First-principles data

According to RPBE//rev-vdW-DF2, CO* on Ru(10-15) (1.35 nm² cell) has a mean adsorption energy per adsorbate (negative if bound) (0.7 per nm²) of -1.42 eV, a mean adsorption energy per adsorbate (negative if bound) (3.0 per nm²) of -1.57 eV, a mean adsorption energy per adsorbate (negative if bound) (5.9 per nm²) of -1.59 eV, a mean adsorption energy per adsorbate (negative if bound) (8.9 per nm²) of -1.49 eV, a mean adsorption energy per adsorbate (negative if bound) (11.8 per nm²) of -1.22 eV and a mean adsorption energy per adsorbate (negative if bound) (14.8 per nm²) of -0.88 eV.
According to rev-vdW-DF2, NO* on Mo(321) (1.11 nm² cell) (remark: the surface itself rearranges; lies above a mixture of thinner and denser layers in rev-vdW-DF2) has a mean adsorption energy per adsorbate (negative if bound) (14.4 per nm²) of -2.88 eV.